Calculated properties

r2SCAN+D3(BJ) predicts that C3H6NSb (space group C2/c) (remark: without LO-TO splitting) has a highest-frequency Γ mode without LO–TO splitting of 3178 cm⁻¹.